According to PBE0-D3(BJ)//ωB97X-D3(BJ), the gas-phase dissociative ionization e⁻ + SiF(OMe) → Si(OMe) + F⁺ + 2 e⁻ (remark: not checked against measurements) has a thermochemical threshold at 0 K of 23.73 eV.

According to r²SCAN-D4//ωB97X-D3(BJ), the gas-phase dissociative ionization e⁻ + CoOCl2 → CoCl2 + O⁺ + 2 e⁻ (remark: not checked against measurements) has a thermochemical threshold at 0 K of 16.57 eV.

According to ωB97M-V//ωB97X-D3(BJ), the gas-phase dissociative electron attachment e⁻ + nPrNH2 → CH3CH2CHNH2 + H⁻ (parent molecule: propylamine) (remark: not checked against measurements) has a thermochemical threshold at 0 K of 3.08 eV.

According to ωB97M-V//ωB97X-D3(BJ), ion-pair production in the gas phase (e + CHF2O → COF2⁺ + H⁻ + e) (parent molecule: difluoromethoxy radical) (remark: not checked against measurements) has a thermochemical threshold at 0 K of 12.26 eV.

According to ωB97M-V//ωB97X-D3(BJ), the gas-phase dissociative electron attachment e⁻ + Hf(NMe2)(OH)3 → Hf(OH)3 + NMe2⁻ (remark: not checked against measurements) has a thermochemical threshold at 0 K of 3.50 eV.

According to PBE0-D3(BJ)//ωB97X-D3(BJ), the gas-phase dissociative ionization e⁻ + AlF3(C2H4) → AlF3⁺ + C2H4 + 2 e⁻ (remark: not checked against measurements) has a thermochemical threshold at 0 K of 14.70 eV.

According to ωB97M-V//ωB97X-D3(BJ), the gas-phase ion-pair formation e⁻ + MoCl4(NCMe)2 → MoCl4(NCMe)⁻ + MeCN⁺ + e⁻ (NCMe: acetonitrile) (remark: not checked against measurements) has a thermochemical threshold at 0 K of 9.79 eV.

At the r²SCAN-D4//ωB97X-D3(BJ) level, the gas-phase dissociative electron attachment e⁻ + ZrCl3(OSiH3) → ZrCl2(OSiH3) + Cl⁻ (remark: not checked against measurements) shows a thermochemical threshold at 0 K of 1.45 eV.

At the ωB97M-V//ωB97X-D3(BJ) level, the reaction GeS2(g) + e⁻ → GeS(g) + S⁻(g) (remark: not checked against measurements) shows a thermochemical threshold at 0 K of 0.51 eV.

According to r²SCAN-D4//ωB97X-D3(BJ), the gas-phase dissociative ionization e⁻ + MoMeCl4 → MoMeCl3⁺ + Cl + 2 e⁻ (remark: not checked against measurements) has a thermochemical threshold at 0 K of 10.55 eV.

According to B2GP-PLYP-D3(BJ)//ωB97X-D3(BJ), the gas-phase dissociative electron attachment e⁻ + Si(allyl)(OMe)3 → Si(OMe)3⁻ + allyl (remark: not checked against measurements) has a thermochemical threshold at 0 K of 2.12 eV.

At the ωB97M-V//ωB97X-D3(BJ) level, the gas-phase ion-pair formation e⁻ + AlH2(OSiH3) → AlH2⁺ + SiH3O⁻ + e⁻ (remark: not checked against measurements) shows a thermochemical threshold at 0 K of 9.65 eV.